## tetragonal Ga10ZnLa2(101) surface (space group I4/mmm), Ga-terminated, with Ga, Ga, Ga and La beneath
r²SCAN results
surface energy: 0.76 J/m2